Calculations on ScIn2AlN4 (Cmmm) (at 4.5 GPa) with OFR2 yield a computed Eg of 1.2 eV.